First-principles data

With PBE0-D3(BJ), we obtain for the gas-phase reaction Ru(EtCp)2 + H2O → Ru(EtCp)(OH) + EtCpH (remark: not checked against measurements; the saddle lies below the separated products; the barrier from the reactants' complex may be much higher) an apparent enthalpy barrier of the single step at 298 K, relative to infinitely separated reactants of 195.8 kJ/mol and a ΔS^‡ of the elementary step at 298 K and 1 bar, vs. separated reactants of -138 J/(mol K). Calculations on the bimolecular oxidative-addition reaction between Pt(CH$_3$)$_2$(g) and NH$_3$(g) producing PtH(CH$_3$)$_2$(NH$_2$)(g) with PBE0-D3(BJ)//ωB97X-D3(BJ) (remark: the same calculation in ωB97M-V missed its lab check on activation energies) yield a 298 K activation enthalpy for the singlet channel measured from the separated-reactant asymptote of 59.6 kJ/mol. Calculations on the gas-phase silylation Ni(CH2CHCH2)Cp + SiH4 → Ni(SiH3)Cp + CH3CHCH2 with r2SCAN-D4//ωB97X-D3(BJ) (remark: not checked against measurements; the saddle lies below the separated products; part of the path wasn't followed, so the barrier may be higher) yield a 298 K activation enthalpy for the singlet channel measured from the separated-reactant asymptote of 60.5 kJ/mol. Calculations on the gas-phase reaction Si(OCH3)3(CH2CH2CH3) + C6H5OH → Si(OCH3)2(OC6H5)(CH2CH2CH3) + CH3OH (second reactant: a molecular model of a phenolic hydroxyl; surface modeled: an oxidised carbon mask, or a resist) with PW6B95-D3(BJ)//ωB97X-D3(BJ) (remark: not checked against measurements) yield a 298 K activation enthalpy for the singlet channel measured from the separated-reactant asymptote of 86.1 kJ/mol. With CCSD(T)//PBE0-D3(BJ), we obtain for the gas-phase reaction SiMe2(OMe)2 + HF → SiMe2F(OMe) + MeOH (remark: not checked against measurements; the barrier from the reactants' complex may be much higher) an apparent enthalpy barrier of the single step at 298 K, relative to infinitely separated reactants of 61.5 kJ/mol. With r2SCAN-D4//PBE0-D3(BJ), we obtain for the gas-phase reaction Si(iPr)F3 → SiHF3 + propene (remark: not checked against measurements) a H$_{TS}$ − H$_{reactants}$ at 298 K, single step of 328.1 kJ/mol. With ωB97M-V//PBE0-D3(BJ), we obtain for the gas-phase reaction V(NMe2)4 + H2O → V(NMe2)3(OH) + HNMe2 (remark: not checked against measurements; the barrier from the reactants' complex may be much higher) an apparent enthalpy barrier of the single step at 298 K, relative to infinitely separated reactants of 17.0 kJ/mol, a G$_{TS}$ − ΣG(separated reactants) at 298 K and 1 bar, one step of 62 kJ/mol, a G$_{TS}$ − ΣG(separated reactants) at 500 K and 1 bar, one step of 92 kJ/mol and a G$_{TS}$ − ΣG(separated reactants) at 700 K and 1 bar, one step of 122 kJ/mol. Calculations on the gas-phase oxidative addition Ir(acac)(cod) + HCl → IrH(acac)(cod)Cl (acac: acetylacetonate, cod: 1,5-cyclooctadiene) with PW6B95-D3(BJ)//ωB97X-D3(BJ) (remark: the same calculation in ωB97M-V missed its lab check on activation energies) yield a 298 K activation enthalpy for the singlet channel measured from the separated-reactant asymptote of 33.5 kJ/mol. With PW6B95-D3(BJ)//ωB97X-D3(BJ), we obtain for the gas-phase reaction Si(CH3)3(N(CH3)2) + Si(CH3)(OSiH3)3 → Si(CH3)4 + Si(OSiH3)3(N(CH3)2) (second reactant: a molecular model of a methyl; surface modeled: a low-k organosilicate) (remark: not checked against measurements) a 298 K activation enthalpy for the singlet channel measured from the separated-reactant asymptote of 212.0 kJ/mol. With PBE0-D3(BJ), we obtain for the gas-phase reaction MoO2HCl → MoO2 + HCl (remark: not checked against measurements; the saddle lies below the separated products; the products need a change of spin) a H$_{TS}$ − H$_{reactants}$ at 298 K, single step of 254.6 kJ/mol and an activation entropy ΔS‡ at T = 298 K and p = 1 bar for a single step of 18 J/(mol K). With PBE0-D3(BJ), we obtain for the gas-phase reaction Be(NEt2)2 → BeH(NEt2) + EtN=CHMe (remark: not checked against measurements; the saddle lies below the separated products) a H$_{TS}$ − H$_{reactants}$ at 298 K, single step of 159.2 kJ/mol and an activation entropy ΔS‡ at T = 298 K and p = 1 bar for a single step of -15 J/(mol K). With PBE0-D3(BJ)//ωB97X-D3(BJ), we obtain for the gas-phase reaction CoCp2 + Si(OH)(NH2)3 → Co(OSi(NH2)3)Cp + CpH (second reactant: a molecular model of a silanol on nitride; surface modeled: silicon nitride) (remark: not checked against measurements; another of the model's groups binds in the highest saddle, which may lie too low; part of the path wasn't followed, so the barrier may be higher) an enthalpy of the doublet transition state relative to the separated reactants at 298 K of 80.3 kJ/mol.